{"compound": "C16H14N2OS2", "space_group": "C2", "method": "r²SCAN+rVV10", "electron effective mass m* [m₀]": 12.00}
{"compound": "La2RhZn3Ga4", "space_group": "P-4m2", "method": "r²SCAN", "reflectance at 450 nm [%]": 52, "reflectance at 550 nm [%]": 58, "reflectance at 633 nm [%]": 61, "reflectance at 650 nm [%]": 61}
{"compound": "LaHfFe10", "space_group": "Pmmm", "method": "r²SCAN", "Fermi-level density of states g(E_F) in the presence of SOC [per eV per atom]": 0.67, "cohesive energy per atom with spin-orbit coupling (SOC) [eV per atom]": 4.59}
{"compound": "La2Mg4IrAg", "space_group": "Amm2", "method": "r²SCAN", "minimum magnesium–iridium bond distance d_min [angstrom]": 2.77, "minimum magnesium–silver bond distance d_min [angstrom]": 2.89, "minimum lanthanum–iridium bond distance d_min [angstrom]": 2.93, "minimum lanthanum–silver bond distance d_min [angstrom]": 3.00}
{"compound": "Sc3Ag2In", "space_group": "P4/mmm", "method": "r²SCAN", "principal component of the electric field gradient at the silver site [×10²¹ V/m²]": 2.42, "asymmetry parameter of the electric field gradient at Ag": 0.00, "principal component of the electric field gradient at the indium site [×10²¹ V/m²]": -5.86, "asymmetry parameter of the electric field gradient at In": 0.00, "In NQCC (absolute value) [MHz]": 109, "highest nuclear quadrupole resonance frequency of indium [MHz]": 18.2}
{"compound": "Na3CeY2S6", "space_group": "C2/m", "method": "r²SCAN", "saturation magnetization [T]": 0.041}
{"compound": "defect chalcopyrite CdAl2Te4", "space_group": "I-4", "method": "r²SCAN shifted to the HSE06 gap with spin–orbit coupling", "computed excess of the optical onset over the energy gap [eV]": 0.10, "direct optical absorption onset E_onset at 10 μm⁻¹ [eV]": 3.16, "linear absorption coefficient (direct transitions, 589 nm) [per μm]": 0.00, "ideal solar cell efficiency η (thickness L = 0.5 μm, direct absorption) [%]": 13.3}
{"compound": "Rb2PtBr2F4", "space_group": "I4/mmm", "method": "r²SCAN", "m_e* in the ab plane [m₀]": 2.7, "c-axis electron effective mass [m₀]": 0.18}
{"compound": "RaCoP2O7", "space_group": "P-1", "method": "r²SCAN+U", "hole effective mass at 6° from the c axis [m₀]": 43}
{"compound": "HfTaFe", "space_group": "I4mm", "method": "r²SCAN", "Bader volume averaged over Hf sites [Å^3]": 15.2, "Bader volume averaged over Ta sites [Å^3]": 18.7, "Bader volume averaged over Fe sites [Å^3]": 16.0}
{"compound": "AgHgCl4", "space_group": "P21/c", "method": "r²SCAN+rVV10", "conduction-band effective mass along b [m₀]": 1.2, "c-axis electron effective mass [m₀]": 1.6}
{"compound": "Pd2CuAg6", "space_group": "C2/m", "method": "r²SCAN", "principal component of the electric field gradient at the palladium site [×10²¹ V/m²]": -0.93, "asymmetry parameter of the electric field gradient at Pd": 0.96, "Pd NQCC (absolute value) [MHz]": 14.8, "highest nuclear quadrupole resonance frequency of palladium [MHz]": 3.94, "principal component of the electric field gradient at the copper site [×10²¹ V/m²]": 0.31, "asymmetry parameter of the electric field gradient at Cu": 0.63}